DFT results

A (100)-oriented surface of CsHO (Pnma, #62) (6.6 Å film) was studied in HISS+SOC, where its calculated band gap equals 4.43 eV.
A neutral Cu monovacancy in HfPd₂Cu (P4/mmm, #123) (32-atom cell) was studied in r2SCAN+SOC, where its density of states within about 0.4 eV of the Fermi level equals 0.310 states/eV per atom.
A (0001)-oriented surface of La₂Pt₆Zn (P3̄m1, #164) (6.1 Å film) was studied in PBEsol, where its calculated band gap equals 0.00 eV.
Y substituting for Ce in CeMnNi4 (F-43m) (1 in 4) was studied in PBEsol, where its lattice constant a equals 6.840 Å, its mean distance from the doped site to its 16 nearest neighbours equals 2.867 Å and its change in volume per atom equals -0.240 %.